DFT results

We ran HSE06 hybrid DFT on NiAs-type MgS (P63/mmc) and found that its calculated least direct gap is 4.69 eV, its density is 2.66 g/cm³ and its energy above competing phases is 28 meV/atom. In the lab, MgS (cubic, Fm-3m) shows a density of 2.68 g/cm³ (theoretical density). We ran r2SCAN meta-GGA on NiBe3 (Pmma) and found that its net magnetic moment is 0.00 μB per atom. When FeWSi (F4̄3m, no. 216) is calculated with r2SCAN meta-GGA, the net magnetic moment is 0.00 μB per atom. When B6P (R-3m) (temperature: 300, grain: 20) is calculated with HSE06 hybrid DFT, the lattice thermal conductivity along c at 300 K by the Boltzmann equation in HSE06 is 206.12 W/(m K). In experiments on it, the thermal conductivity is 0.38 W/(cm K) (rhombohedral). We ran r2SCAN meta-GGA on ScNb₂MoC₃H (R3m, no. 160) and found that its volume is 11.0 Å³ per atom. We ran r2SCAN meta-GGA on Ir₃LaB₂ (P6/mmm, no. 191) and found that its formation energy is -0.71 eV per atom. When ZrHf₃O₈ (P4̄2m, no. 111) is calculated with r2SCAN meta-GGA, the static dielectric constant is 94.2. We ran r2SCAN+rVV10, for the best-conducting or the mean polarisation on Y15Bi4Mg5AsSe15 (Pmm2) and found that its energy of the lowest plasmon for the best-conducting or the mean polarisation is 1.59 eV. We ran HSE06 with spin-orbit coupling where it matters, at 300 K on Sn₂PbPoTe₂ (Pnma, no. 62) and found that its density-of-states mass of the electrons in HSE06 is 0.63 mₑ. When Y₂CF₂ (P6₃mc, no. 186) is calculated with r2SCAN meta-GGA, the volume is 14.8 Å³ per atom. We ran r2SCAN's harmonic phonons, and in part a learned potential's expansion of a structure that it relaxed and DFT didn't on potassium triselenide (Cmc2₁, no. 36) and found that its zero-point shift of the gap, with r2SCAN's phonons is -112 meV, its shift of the gap at 300 K from the static crystal's, with r2SCAN's phonons is -261 meV and its change of the gap with temperature near 300 K, with r2SCAN's phonons is -0.673 meV/K. When AlSi₂C₂N (P3m1, no. 156) (temperature: 300, grain: 20) is calculated with Boltzmann equation in r2SCAN, the mean lattice thermal conductivity at 300 K by the Boltzmann equation in r2SCAN is 264.95 W/(m K), the lattice thermal conductivity in its worst direction at 300 K by the Boltzmann equation in r2SCAN is 214.00 W/(m K), the ratio of the best direction's lattice thermal conductivity to the worst's at 300 K by the Boltzmann equation in r2SCAN is 1.36, the mean width of the phonons, as a share of their frequency, at 300 K by the Boltzmann equation in r2SCAN is 0.16 %, the share of the lattice thermal conductivity that is tunnelling between modes at 300 K by the Boltzmann equation in r2SCAN is 0.19 % and the mean lattice thermal conductivity in r2SCAN at 300 K in grains of 20 nm is 30.5 W/(m K). When V₂ZnK₂O₇ (P4̄2₁m, no. 113) is calculated with HSE06 hybrid DFT, the calculated band gap is 4.86 eV. We ran r2SCAN meta-GGA on Pt₃BaSi (P4mm, no. 99) and found that its phonon-limited resistivity at 300 K along the best direction in r2SCAN is 12.40 μΩ cm, its ratio of the highest to the lowest resistivity by direction in r2SCAN is 1.22, its phonon-limited resistivity at 77 K by Ziman's formula in r2SCAN is 2.76 μΩ cm, its rise of the phonon-limited resistivity with temperature at 300 K in r2SCAN is 0.357 % per K, its Drude lifetime of the electrons at 300 K in r2SCAN is 30.5 fs and its plasma energy in r2SCAN is 3.37 eV. When HgBa₂Te₃ (Pnma, no. 62) (temperature: 900, bands: hse06, carriers: holes, doping: 19) is calculated with phonons at Γ and the response to a field (r2SCAN), the static permittivity, as AMSET was given it is 16.4 and the polar phonon's effective energy is 15 meV. We ran r2SCAN meta-GGA on a (103)-oriented surface of Sn₃Ru₁₂MgSc₈ (I4/mmm, no. 139) and found that its surface energy is 1.97 J/m².